- clean Rh(111), Cl atom (in Cl2OW; bonded to W, and to Rh of the surface) of reacted WOCl4 (split into Cl2OW (on Rh) and 2 × Cl (on Rh)), at a coverage of 1.01/nm²: PBEsol ΔSCF on r2SCAN+rVV10 geometries (remark: its lab check passed, but had no case like this; other products may be lower) Cl 2p3/2 BE (vs. EF, one-point calibration to experiment) 198.86 eV
- monoclinic HfO2 in No. 14, Ta_Hf–Sn_Hf, charge 0, spin 1/2, about C1 symmetry, nucleus: Hf with 7 O at 2.05 to 2.24 Å, 3.96 Å from the atom with the most spin: PBEsol on HSE06 geometries (remark: this charge is never the stable one) integrated spin magnetization in the atom's Voronoi volume 0.007 electrons
- am-SiO2 with 4.1 F per nm² of surface, ligand transfer F* + AlH(CH3)2 → H* + AlF(CH3)2, which hands H to a top Si atom (originally bonded to 3 O and 1 F), simulation cell with a 1.45 nm² cross-section parallel to the surface: r2SCAN+rVV10 (remark: one patch of a glass that a learned potential made; the surface is metastable, as it has a lower form) change in zero-point energy from the adsorbed state to the transition state 0.05 eV, zero-point vibrational energy correction to the TS energy, with separated reactants as the zero of energy 0.10 eV, ΔZPE_ads (before reaction) 0.05 eV, difference in zero-point vibrational energy between the separated products and the separated reactants 0.05 eV
- MgZn7Se8 in F-43m, Si on Se's site, an ordered alloy, on the 16e site with 4 Zn neighbours at a mean 2.47 Å: r2SCAN with HSE06 band edges (remark: may be too deep) E_ZPL (electron capture, initial charge +2) 1.83 eV, Franck–Condon relaxation energy on electron trapping by the +2 charge state 1.71 eV, mean phonon energy Eph for capture of an electron by the +2 charge state 14 meV, lower limit of the Huang-Rhys parameter for electron capture at q = +2 118.4, classical barrier for nonradiative electron capture in the +2 charge state 0.00 eV
- β-Ga2O3, Zr_Ga–Li_Ga, charge +1, spin 1, on the Ga site with 4 O at a mean 1.84 Å and the Ga site with 6 O at a mean 2.00 Å, about C1 symmetry, nucleus: Li with 4 O at 1.82 to 1.95 Å, part of the defect, 1.95 Å from the atom with the most spin: HSE ⁷Li isotropic hyperfine coupling constant -3.14 MHz, ⁷Li dipolar hyperfine coupling T (A∥ = a_iso + 2T) -1.60 MHz, ⁷Li quadrupolar coupling constant CQ 0.16 MHz, integrated spin magnetization in the atom's Voronoi volume -0.004 electrons, net s-electron spin within the atom's projector augmented-wave sphere -0.001 electrons, site-projected net spin of p character (PAW sphere) -0.002 electrons
- AlN, V_Al–Ge_Al, charge +1, spin 3/2, about Cs symmetry, nucleus: Ge with 4 N at 1.81 to 1.89 Å, part of the defect, 3.75 Å from the atom with the most spin: DD-PBE0 on HSE06 geometries (remark: the isotropic part lacks core polarization) isotropic ⁷³Ge hyperfine constant 1.27 MHz, ⁷³Ge anisotropic hf coupling A_aniso (A∥ = A_iso + 2A_aniso) -0.03 MHz
- clean Ta(110), Mg atom (in C10H8Mg; bonded to 7 C, and to 3 Ta of the surface) of reacted MgCp2 (split into C10H8Mg (on Ta) and 2 × H (on Ta)), at a coverage of 0.81/nm²: PBEsol ΔSCF on r2SCAN+rVV10 geometries (remark: not checked against measurements; other products may be lower) core-level Mg 2p3/2 binding-energy shift (relative to Mg bonded to 10 C in gaseous MgCp2, after adding the adsorbate-free surface's work function) -1.36 eV
- initially clean Mo(110) with 1.2 N atoms added per nm², recoil ejection of N from the surface, 6.955 eV primary knock-on atom N in the topmost position, 4 N–Mo bonds to the slab, directed along the normal toward vacuum, 0.84 nm² cell, 0 K, one simulation: r2SCAN molecular dynamics potential energy change ΔV at 5.74 fs along the trajectory 1.77 eV, potential energy change ΔV at 13.21 fs along the trajectory 4.61 eV, potential energy change ΔV at 25.07 fs along the trajectory 5.90 eV, potential energy change ΔV at 41.5 fs along the trajectory 6.33 eV, potential energy change ΔV at 61.15 fs along the trajectory 6.54 eV